First-principles data

| compound | case | method | remark | result |
|---|---|---|---|---|
| amorphous Al2O3 with 7.2 OH/nm² | reaction SiMe2(NMe2)2 → SiMe2(NMe2)* + NMe2* (with one of the surface's OH pulled off it and onto the Si in the product's settled form, so that the unit has no bond to the surface; SiMe2(NMe2)2 = bis(dimethylamino)dimethylsilane), lateral cell area 1.11 nm², under 10 Pa of gas | transition-state theory on optB88-vdW//r²SCAN+rVV10 | r2SCAN+rVV10 missed its lab check on sticking probabilities; a product has no bond to the surface, and might desorb; one patch of a glass that a learned potential made; other bonds change too; the product can fall back, so it assumes a further step that takes 1 s; the saddle covers only part of the step; the slab has a lower form; with estimated vibrations | log10 of the site-normalised net rate (s⁻¹) at 150 °C, parallel reactions not considered -9.4; log10 of the site-normalised net rate (s⁻¹) at 250 °C, parallel reactions not considered -8.3; log10 of the site-normalised net rate (s⁻¹) at 350 °C, parallel reactions not considered -7.8; log10 of the site-normalised net rate (s⁻¹) at 450 °C, parallel reactions not considered -7.8 |
| amorphous HfO2 with 6.7 OH per nm² | reaction O-H* + ZrCl4 → O-ZrCl3* + HCl at a full inhibitor layer of butanethiol (bound by BuSH + OH* → C4H9S* + H2O; 3.3 per nm²), 1.19 nm² cell, gas at 10 Pa | transition-state theory on r²SCAN+rVV10 | not checked against measurements; from a constrained structure, not a true saddle; one patch of a glass that a learned potential made; the separated products may be too high; with estimated vibrations | log10 of the site-normalised net rate (s⁻¹) at 150 °C, parallel reactions not considered 3.5; log10 of the site-normalised net rate (s⁻¹) at 250 °C, parallel reactions not considered 4.1; log10 of the site-normalised net rate (s⁻¹) at 350 °C, parallel reactions not considered 3.9 |
| clean TiN (100) facet | reaction [C6H6N]* + TiI4 → I* + [C6H6N]TiI3* at a full inhibitor layer of aniline (bound by aniline → C6H6N* + ½ H2; 4.5 per nm²), less one molecule per cell,, lateral cell area 1.78 nm², under 10 Pa of gas | transition-state theory on rev-vdW-DF2//r²SCAN+rVV10 | not checked against measurements; a product has no bond to the surface, and might desorb; its electronic state is in doubt; other bonds change too; the product can fall back, so it assumes a further step that takes 1 s; with estimated vibrations | log10 of the site-normalised net rate (s⁻¹) at 250 °C, parallel reactions not considered -9.7; log10 of the site-normalised net rate (s⁻¹) at 400 °C, parallel reactions not considered -10.5; log10 of the site-normalised net rate (s⁻¹) at 550 °C, parallel reactions not considered -11.1 |
| OH-terminated disordered RuO2 layer on Ru(0001) at 3.8 OH/nm², modelling native ruthenium oxide | reaction C5H7O2* + H2 → Hacac + H* at a full inhibitor layer of acetylacetone (enol) (bound by Hacac + OH* → C5H7O2* + H2O; 2.5 per nm²), lateral cell area 1.57 nm², under 10 Pa of gas | transition-state theory on r²SCAN+rVV10 | this method missed its lab check on layers' densities and losses; may be too slow, as its settled product isn't used; one patch of a glass that a learned potential made; the loss may only thin the layer | log10 of the site-normalised net rate (s⁻¹) at 150 °C, parallel reactions not considered -15.9; log10 of the site-normalised net rate (s⁻¹) at 250 °C, parallel reactions not considered -11.2; log10 of the site-normalised net rate (s⁻¹) at 350 °C, parallel reactions not considered -8.0; log10 of the site-normalised net rate (s⁻¹) at 450 °C, parallel reactions not considered -5.8 |
| a-Si3N4 slab terminated by NH2 (4.3 nm⁻²) and NH (4.3 nm⁻²) | reaction N-H* + HfCl4 → N-HfCl3* + HCl at a full inhibitor layer of phenol (bound by phenol → C6H5O* + H*; 1.7 per nm²), less one molecule per cell,, lateral cell area 1.16 nm², under 10 Pa of gas | transition-state theory on HSE06-D3(BJ)//r²SCAN+rVV10 | not checked against measurements; its edge-sharing tetrahedra may be unusually reactive; one patch of a glass that a learned potential made; the slab has a lower form; with estimated vibrations | log10 of the site-normalised net rate (s⁻¹) at 150 °C, parallel reactions not considered 2.9; log10 of the site-normalised net rate (s⁻¹) at 250 °C, parallel reactions not considered 4.1; log10 of the site-normalised net rate (s⁻¹) at 350 °C, parallel reactions not considered 4.1 |
| Cu2O(100) with 5.6 bridging OH per nm² (a model of copper's native oxide), carrying the product of O-H* + MoO2(acac)2 → O-MoO2(acac)* + Hacac | reaction MoO2(acac)* + H2 → MoHO(OH)(acac)*, lateral cell area 1.43 nm², under 10 Pa of gas | transition-state theory on rev-vdW-DF2//r²SCAN+rVV10 | not checked against measurements; the precursor's own reaction is doubtful; the product can fall back, so it assumes a further step that takes 1 s; with estimated vibrations | log10 of the site-normalised net rate (s⁻¹) at 150 °C, parallel reactions not considered -15.9; log10 of the site-normalised net rate (s⁻¹) at 250 °C, parallel reactions not considered -15.0; log10 of the site-normalised net rate (s⁻¹) at 350 °C, parallel reactions not considered -14.4; log10 of the site-normalised net rate (s⁻¹) at 450 °C, parallel reactions not considered -14.0 |
| AlN(0001), with NH2 on three in four of the top Al atoms and NH3 on the rest, carrying the product of Mo(MeCp)(CO)2(NO) → Mo(MeCp)(CO)(NO)* + CO | reaction Mo(MeCp)(CO)(NO)* + H2 → Mo(MeCp)(CO)(NO)(H2) (which leaves the surface), lateral cell area 1.00 nm², under 10 Pa of gas | transition-state theory on ωB97M-V//r²SCAN+rVV10 | not checked against measurements; the polar slab has an unscreened field | log10 of the site-normalised net rate (s⁻¹) at 150 °C, parallel reactions not considered -6.2; log10 of the site-normalised net rate (s⁻¹) at 250 °C, parallel reactions not considered -4.3; log10 of the site-normalised net rate (s⁻¹) at 350 °C, parallel reactions not considered -3.0; log10 of the site-normalised net rate (s⁻¹) at 450 °C, parallel reactions not considered -2.1 |
| amorphous InGaZnO4 with 6.9 OH/nm² | reaction Hf(OtBu)4 → Hf(OtBu)3* + OtBu* (with one of the surface's OH pulled off it and onto the Hf in the product's settled form; Hf(OtBu)4 = tetrakis(tert-butoxo)hafnium), lateral cell area 2.33 nm², under 10 Pa of gas | transition-state theory on optB88-vdW//r²SCAN+rVV10 | r2SCAN+rVV10 missed its lab check on sticking probabilities; a lower path may exist; includes a rearrangement of the surface; one patch of a glass that a learned potential made; the adsorbed molecule has a nearly broken bond; the product can fall back, so it assumes a further step that takes 1 s; the slab has a lower form; with estimated vibrations | log10 of the site-normalised net rate (s⁻¹) at 150 °C, parallel reactions not considered -11.5; log10 of the site-normalised net rate (s⁻¹) at 250 °C, parallel reactions not considered -9.6; log10 of the site-normalised net rate (s⁻¹) at 350 °C, parallel reactions not considered -8.2; log10 of the site-normalised net rate (s⁻¹) at 450 °C, parallel reactions not considered -7.4 |